| Compound | Space group | System | Method | Remark | Result |
|---|---|---|---|---|---|
| V₁₂Ge₃As | Fm3̄ | - | LDA | doubtful: it includes the strain energy of another functional's geometry | excess enthalpy over a mechanical mixture of Pm3̄n V₃Ge and Pm3̄n V₃As -0.721 meV/atom |
| InZr₄N₂ | Cmcm | Zn_In center, on 1 of 4 sublattice sites | HSE06 | - | substitution energy -0.23 eV |
| Ca5Mg4Y | P4/mmm | (110) surface, 8.2 Å film | HSE06 | - | calculated bandgap energy 0.00 eV |
| AlCo₄Sc | F4̄3m | Ga_Co center, on 1 of 16 sublattice sites | SOGGA11 | doubtful | total spin moment per cell 10.03 Bohr magnetons |
| VMg₂I₆ | P3̄1m | - | r²SCAN | doubtful: it includes the strain energy of another functional's geometry | E_f -1.26 eV/atom |
| Sn₈Ni₇ | P2/m | Snᵢ[0] center, 30-atom host supercell | LDA | - | D(E) averaged from about 0.4 eV below to about 0.4 eV above EF 0.386 states/eV per atom |
| Hf3ZrMn2 | P4/mmm | neutral Mn-on-Hf antisite (14-fold site), 24-atom cell | r²SCAN | doubtful | total spin moment per cell 22.54 Bohr magnetons |
| Nb₅Ta₂ | R3̄m | (101̄1) slab, film thickness 7.9 Å | r²SCAN | - | D(E) averaged from about 0.2 eV below to about 0.2 eV above EF 1.203 states/eV per atom |
| PtMg₄Si₂ | R3̄m | (112̄0) slab, film thickness 11.0 Å | optB88-vdW | - | D(E) averaged from about 0.2 eV below to about 0.2 eV above EF 0.440 states/eV per atom |
| PtNiCu6 | C2/m | (010) surface, 5.5 Å film | PBEsol | - | work function 4.99 eV |
| GaInSb₂ | I4̄2d | Al_In center, on 1 of 8 sublattice sites | HSE06 | doubtful: it includes the strain energy of another functional's geometry | substitution energy -0.07 eV |
| In₅P₄Sb | Cm | (0 1 0) slab, film thickness 8.5 Å | r2SCAN+D3(BJ)-ATM | - | E_vac − E_VBM 5.26 eV |
| SnV₂ | I4/mmm | (1 0 0) slab, film thickness 4.8 Å | PBEsol | - | surface energy γ 2.20 J/m^2 |
| Zn₄S₃Te | Cm | - | r²SCAN | - | strong-absorption onset (α = 10 μm⁻¹) 3.507 eV; R at 589 nm 20.88 %; optical constant n at 589 nm 2.682; extinction coefficient k at 589 nm 0.026; optical constant n at 193 nm 2.317; extinction coefficient k at 193 nm 2.493 |
| KRbS | Pnma | (1 0 0) slab, film thickness 12.2 Å | HSE06 | - | mean NN distance 3.207 angstrom; film thickness measured between the outermost atomic centers 11.39 angstrom; shortest nearest-neighbor distance 3.062 angstrom |
| In4PAsSb2 | I-42m | - | HSE06 | - | calculated width of the largest electronic gap close to EF 0.216 eV; calculated highest occupied to lowest unoccupied eigenvalue gap 0.216 eV |